Calculated properties

Within LAK on r2SCAN geometries, a Zn atom (bonded to 4 O at 1.89 to 1.98 Å) in low-density a-InGaZnO4 (ρ = 5.24 g/cm³) (melt-quench model no. 5, without defects) (remark: such values missed their lab check; a learned potential made the glass) is found to have an electric quadrupole interaction constant C_Q(⁶⁷Zn) of 21.7 MHz.